Simulation summary

Q: What does PBEsol give for Mg2Cd4S3Se3 (Cm) (on the lattice of Mg2Pb4S3Se3)?
A: The calculated E<sub>g</sub> (direct) is 0.519 eV.